Simulation summary

According to BEEF-vdW, TiAs2S6 (R3) has a calculated Eg^dir of 1.427 eV.

According to HSE, stannite-type AZTS (ε_biax = +0.5% in the (110) plane) has a calculated Eg^dir of 1.383 eV, a strain energy of 0.370 meV/atom and an average in-plane stress (tensile positive) of 0.514 GPa.

At the HSE level, trigonal Mg2Cd4S3Se3 (P3m1, No. 156) ((0001) in-plane biaxial strain of +2%, no out-of-plane cell relaxation) shows a calculated Eg^dir of 2.002 eV.

According to r²SCAN+D4, rhombohedral ordered BaTe0.25Se0.75 (R-3m, No. 166) has a calculated Eg^dir of 2.328 eV.